{"compound": "gamma-TiCu", "space_group": "P4/nmm", "system": "neutral Ti vacancy, 32-atom cell", "method": "GGA-PBE", "remark": "doubtful: the result may have an error that comes from the set-up or the analysis", "average outward displacement of the defect's nearest neighbors [Å]": -0.066}
{"compound": "2H-CuGaO2", "space_group": "P63/mmc", "system": "V_Cu^0 center, -1% biaxial strain in the (0001) plane, 32-atom supercell", "method": "GGA-PBE", "average outward displacement of the defect's nearest neighbors [Å]": 0.051, "max. displacement of host atoms [Å]": 0.051}
{"compound": "InAlO3", "space_group": "P63/mmc", "system": "V_In^0 center, simulation box of 30 atoms", "method": "GGA-PBEsol", "average outward displacement of the defect's nearest neighbors [Å]": 0.233, "max. displacement of host atoms [Å]": 0.234}
{"compound": "RhCuAl4", "space_group": "I422", "system": "V_Cu^0 center, simulation box of 24 atoms", "method": "GGA-PBE", "average outward displacement of the defect's nearest neighbors [Å]": -0.040, "max. displacement of host atoms [Å]": 0.047}
{"compound": "cobalt blue (CoAl2O4)", "system": "Co_Al^0 center, simulation box of 28 atoms", "method": "GGA-PBEsol", "average outward displacement of the defect's nearest neighbors [Å]": 0.016, "max. displacement of host atoms [Å]": 0.018}
{"compound": "RbAgF3", "space_group": "Pm-3m", "system": "V_F^0 center, simulation box of 35 atoms", "method": "r²SCAN", "average outward displacement of the defect's nearest neighbors [Å]": -0.179, "max. displacement of host atoms [Å]": 0.294}
{"compound": "InAlN2", "space_group": "P3m1", "system": "neutral N vacancy (next to 3 Al and 1 In), 36-atom cell", "method": "GGA-PBEsol", "average outward displacement of the defect's nearest neighbors [Å]": 0.088, "max. displacement of host atoms [Å]": 0.327}
{"compound": "HgBa2CuO4", "space_group": "P4/mmm", "system": "V_O^0 center (6-fold site), simulation box of 32 atoms", "method": "GGA-PBEsol", "average outward displacement of the defect's nearest neighbors [Å]": -0.036, "max. displacement of host atoms [Å]": 0.144}
{"compound": "Cd5S3Se2", "space_group": "Cm", "system": "neutral Cd-on-Se antisite (site 1 of 2), 30-atom cell", "method": "r²SCAN", "average outward displacement of the defect's nearest neighbors [Å]": 0.136, "max. displacement of host atoms [Å]": 0.397}
{"compound": "Zr4ZnGeC2", "space_group": "P-6m2", "system": "V_C^0 center, simulation box of 32 atoms", "method": "GGA-PBE", "average outward displacement of the defect's nearest neighbors [Å]": 0.064, "max. displacement of host atoms [Å]": 0.096}
{"compound": "SrN2", "space_group": "I4/mmm", "system": "V_N^0 center, simulation box of 24 atoms", "method": "r²SCAN", "average outward displacement of the defect's nearest neighbors [Å]": -0.507, "max. displacement of host atoms [Å]": 0.507}
{"compound": "ordered Si2.5Ge0.5C2", "space_group": "Cm", "system": "V_C^0 center (site 2 of 2), simulation box of 30 atoms", "method": "r²SCAN", "average outward displacement of the defect's nearest neighbors [Å]": -0.054, "max. displacement of host atoms [Å]": 0.478}